Calculated properties

With r2SCAN meta-GGA, we obtain for a neutral missing Nb atom (V(Nb)) (next to 12 Nb and 2 W) in WNb₅ [Cmmm] (supercell of 24 atoms) a mean outward displacement of first-shell atoms from the defect site of -0.039 Å and a greatest distance moved by any host atom of 0.139 Å.

Calculations on a neutral C interstitial in ZrCoZnIn [F-43m] (32-atom cell) with r²SCAN+rVV10 yield an average DOS within approximately ±0.4 eV of the Fermi level of 0.414 states/eV per atom, an electron spin polarization in an energy window around E_F of -36.45 %, a M_tot per cell of 4.267 μ_B and a maximum site-projected spin moment of 1.359 μ_B.

Calculations on Mn substituting for Sc (site 2 of 2) in Ba3Sc4O9 [R-3m] (1 in 12) with r2SCAN meta-GGA yield a substitution energy of 4.45 eV.

Calculations on LiNbO3-type TiZnO₃ [R3c] with optPBE-vdW yield a mean atomic volume of 10.7 Å³ per atom.